DFT results

A substitutional Fe impurity at the Pt site in fluorite-type PtSn2 (1 in 8) was studied in OFR2 (remark: doubtful), where its average DOS within approximately ±0.4 eV of the Fermi level equals 0.356 states/eV per atom. Within r2SCAN, the (010) face of Y4N2Te3 (C2/m) (8.1 Å film) is found to have a surface energy σ of 0.9 J m⁻². A substitutional C impurity at the N site in HfZrN (P3m1) (1 in 9) was studied in r2SCAN, where its average DOS within approximately ±0.4 eV of the Fermi level equals 0.677 states/eV per atom. SrPtWO6 (P312) was studied in WC, where its computed widest DOS gap near the Fermi level EF equals 1.797 eV and its computed energy of the lowest unoccupied state relative to the highest occupied state equals 1.797 eV. Within HSE06, a neutral vanadium-on-Mg antisite (site 2 of 3) in CaMg6VO8 (P4/mmm) (32-atom cell, from the pure elements) (remark: doubtful: it includes the strain energy of another functional's geometry) is found to have a formation enthalpy of 0.6 eV. Within r2SCAN, a substitutional P impurity at the As site (6-fold site) in BaAs2O6 (C2/c) (1 in 8) is found to have an energy of substitution of -2.3 eV. The (100) face of Sr2Pd2Ag (P4/mbm) (14.8 Å film) was studied in WC, where its computed band gap Eg equals 0.0 eV. Within PBEsol+SOC, the (0001) face of EuCd2Sb2 (P-3m1) (14.9 Å film) is found to have a surface energy σ of 0.4 J m⁻². Within PET-MAD-S 1.6 (machine-learned potential), the (100) face of SrCuSF (P4/nmm) (17.5 Å film) is found to have a surface energy σ of 0.7 J m⁻². A neutral Zr vacancy (site 1 of 3) in Zr6NbC7 (R-3m) (42-atom cell, from the pure elements) was studied in MACE-MPA-0 (machine-learned potential) (remark: doubtful: the cell's symmetry or starting geometry may have kept it from a lower structure), where its formation enthalpy equals 7.8 eV. A substitutional Al impurity at the Zn site in MnZnSnSe4 (Imma) (1 in 4) was studied in r2SCAN, where its average DOS within approximately ±0.4 eV of the Fermi level equals 0.213 states/eV per atom, its spin polarization near the Fermi level equals 24.31 %, its total spin magnetic moment of the cell equals 19.3 μ_B and its largest local spin magnetic moment μ_spin equals 4.467 μ_B. The (110) surface of CaMgAgGa (F-43m) (4.9 Å film) was studied in r2SCAN+SOC, where its computed band gap Eg equals 0.0 eV.